r²SCAN run on W on the Co site at the Σ11 (113)[1-10] symmetric tilt grain boundary in fluorite CoSi2, 0.94 nm² per solute atom (remark: not checked against measurements; the fracture surfaces are metastable; the host has moments that may be an artifact) finished: free-surface segregation energy from its most stable form, off the lattice sites beside an empty Co site, in bulk CoSi2 (negative if bound) (solute at its most stable site on either fracture surface) = -2.03 eV
r²SCAN run on Mg substituting for Co at the coincidence interface of Si-terminated CoSi2(111) with β-Si3N4(0001), 0.49 nm² of interface per solute atom, surface cell ratio 4:1, relative rotation 0°, residual Si3N4 strain -1.2% / -1.2% (remark: not checked against measurements; an idealized interface, with no sites tried inside the Si3N4; depends on the coverage, as the cell is narrow; the fracture surfaces are metastable) finished: free-surface segregation energy from its most stable form, off the lattice sites beside an empty Co site, in bulk CoSi2 (negative if bound) (solute on the CoSi2 fracture surface) = -2.63 eV